Simulation summary

1. W-on-Ga substitutional defect near the amorphous HfO2/amorphous InGa3Zn2O8 heterointerface, 5.8 Å into the amorphous InGa3Zn2O8 from interface 1: TASK (remark: one site in one model; shallow levels aren't counted; includes a wider rearrangement of the stack) stable charge with the Fermi level at the VBM of amorphous InGa3Zn2O8 3 e, stable charge with the Fermi level at the CBM of amorphous InGa3Zn2O8 2 e
2. near-interfacial V_O in an amorphous Al2O3/InGa3Zn2O8 bilayer, both layers amorphous, 2.4 Å into the amorphous InGa3Zn2O8 from interface 1, at a site bonded to 2 Ga + 2 Zn: DFT-HSE06 (remark: one site in one model; shallow levels aren't counted; includes a wider rearrangement of the stack; a lower structure may be missing) stable charge with the Fermi level at the VBM of amorphous InGa3Zn2O8 2 e, stable charge with the Fermi level at the CBM of amorphous InGa3Zn2O8 0.00 e